Calculations on PtNi2Si (space group I4/mcm) with PBEsol yield an enthalpy of formation of -0.56 eV atom⁻¹.
Calculations on Ni$_{2}$CdCa$_{2}$ (space group Immm) with vdW-DF-cx yield an enthalpy of formation of -0.22 eV atom⁻¹.
With PET-MAD-S 1.6 (machine-learned potential), we obtain for Pb3CdSTe3 (space group R3m) an enthalpy of formation of -0.53 eV atom⁻¹.
Calculations on FeMnTe$_{2}$ (space group P$\bar{4}$m2) with BEEF-vdW yield an enthalpy of formation of -0.07 eV atom⁻¹.
With PBEsol, we obtain for AlIn$_{4}$Ir$_{4}$B (space group C2/m) an enthalpy of formation of -0.31 eV atom⁻¹.
With SCAN, we obtain for HfVS2Te2 (space group P-6m2) (remark: doubtful: it includes the strain energy of another functional's geometry) an enthalpy of formation of -0.96 eV atom⁻¹.
Calculations on RbCuSe (space group I4/mmm) with HSE06 (remark: doubtful: it includes the strain energy of another functional's geometry) yield an enthalpy of formation of -0.79 eV atom⁻¹.
Calculations on ZnRhMg (space group I4mm) with HSE06 (remark: doubtful: it includes the strain energy of another functional's geometry) yield an enthalpy of formation of -0.53 eV atom⁻¹.
With PBEsol, we obtain for AgCo2Al3 (space group P4/mmm) an enthalpy of formation of -0.45 eV atom⁻¹.
Calculations on AlAuSr$_{2}$ (space group R3m) with HSE06 yield an enthalpy of formation of -0.47 eV atom⁻¹.
With HSE06, we obtain for Ga$_{3}$In$_{3}$Sb$_{2}$As$_{4}$ (space group Cm) an enthalpy of formation of -0.31 eV atom⁻¹.
Calculations on Ga$_{3}$AlIn$_{2}$P$_{6}$ (space group P1) with LDA (remark: doubtful: it includes the strain energy of another functional's geometry) yield an enthalpy of formation of -0.37 eV atom⁻¹.